First-principles data

1. C substituting for O, with extra H, close to the interface of amorphous Al₂O₃ with bixbyite-type In₂O₃(001), at a depth of 0.4 Å in amorphous Al₂O₃ from interface 1: r2SCAN (remark: one site in one model; one charge is only metastable; includes a wider rearrangement of the stack; the same calculation in HSE06 missed its lab check) +3/+2 transition level above the VBM of bixbyite In₂O₃ 2.02 eV, +2/+1 transition level above the VBM of bixbyite In₂O₃ 2.06 eV